Simulation summary

At the PBEsol ΔSCF on r2SCAN+rVV10 geometries level, a C atom (bonded to O and 2 C, and to W of the surface) of intact adsorbed acetone on clean (110) surface of tungsten (θ = 0.88 nm⁻²) (remark: not checked against measurements) shows a core-level C 1s binding-energy shift (relative to C bonded to O and 2 C in gaseous acetone, after adding the adsorbate-free surface's work function) of -3.51 eV.
According to HSE06 on r2SCAN geometries, an O atom (bonded to 2 Ga and 1 Zn; 3.78 Å from the defect) at an O vacancy holding one H (charge +1; as H on metal; the missing O was bonded to 3 Ga; nearest metals Ga at 1.7 Å, Ga at 1.9 Å, Ga at 2.0 Å, Zn at 3.5 Å and Zn at 3.5 Å) in amorphous mixed oxide of indium, gallium and zinc in the atomic proportions 1:3:2 (remark: such values missed their lab check; a learned potential made the glass) has a quadrupole coupling C_Q of ¹⁷O of 5.80 MHz.